Computed values

We ran DFT-PBEsol on silver gold indium oxide (AgAuIn2O4) (space group P-6m2) and found that its polycrystalline shear modulus in the Voigt-Reuss-Hill approximation is 32.39 GPa, its E_VRH is 89.66 GPa, its C11 is 169.6 GPa, its C12 is 78.12 GPa, its C13 is 101.3 GPa and its C33 is 324.7 GPa.
Measurements on bulk Ag (Fm-3m) find a band gap of 0 eV (a metal, no gap). When hcp silver (0001) (d_slab = 9.4 Å) is calculated with DFT-PBEsol, the computed energy gap is 0.0 eV.
When RuCoGeSi (space group P21) is calculated with DFT (LDA), the near-Fermi-level density of states (DOS, window half-width ≈ 0.2 eV) is 0.848 states/eV per atom and the maximum site-projected spin moment is 0.000 Bohr magnetons.
When hcp copper (0001) (d_slab = 12.6 Å) is calculated with DFT-PBE, the average nearest-neighbor distance ⟨d_NN⟩ is 2.567 angstrom, the distance between the top and bottom atomic planes of the slab is 10.47 angstrom and the closest atom–atom distance is 2.564 angstrom.
When intermetallic PdAuCu2Sn2 (space group I4mm) is calculated with PET-OMAD-S (machine-learned potential), the E_f is -0.2 eV atom⁻¹.
We ran TPSS on a neutral Si vacancy (site 4 of 7) in Ta2W2GeSi7 (space group Imm2) (24-atom cell, from the pure elements) (remark: doubtful: it includes the strain energy of another functional's geometry) and found that its formation energy is 3.4 eV.
When Si_N (site 3 of 3) in scandium indium nitride (Sc5InN6) (space group P-3m1) (substituted fraction x = 1/18) is calculated with r²SCAN+rVV10 (remark: doubtful: it includes the strain energy of another functional's geometry), the substitutional energy is 7.4 eV.
When Pb4SnSeTe4 (11-20) (space group R3m) (d_slab = 4.6 Å) is calculated with DFT-PBE, the ionisation energy is 4.8 eV.
We ran DFT-PBE on body-centered cubic gold and found that its near-Fermi-level density of states (DOS, window half-width ≈ 0.4 eV) is 0.285 states/eV per atom, its C11 is 130.2 GPa, its C12 is 139.6 GPa and its C44 is 53.90 GPa.
We ran HSE03 on P_Se in a sheet of molybdenum diselenide (P doping level: 12.5%) and found that its work function φ is 5.5 eV.
When HfZr3O8 (space group P1) is calculated with DFT-PBEsol, the E_f is -3.5 eV atom⁻¹.
When v_O^0 (site 6 of 8) in titanium vanadium oxide (Ti3VO8) (space group Pm) (cell size N_atoms = 24) is calculated with DFT-PBE, the total magnetic moment per cell is 4 Bohr magnetons and the maximum site-projected spin moment is 1.183 Bohr magnetons.
We ran DFT-PBEsol on v_Ta^0 in intermetallic Ta2V3Mn (space group R-3m) (supercell size: 24 atoms, reference: pure elements) and found that its formation energy is 6.0 eV.
We ran DFT-r2SCAN on Sn_Ge in cubic magnesium germanide (substituted fraction x = 1/16) and found that its substitutional energy is 0.4 eV.
We ran DFT-PBE on the (010) surface plane of güggenite (MgCu2O3) (d_slab = 19.0 Å) and found that its work function φ is 5.5 eV.
When intermetallic Li3LaBi2 (space group P-3m1) is calculated with PET-OMat-S (machine-learned potential), the E_f is -0.7 eV atom⁻¹.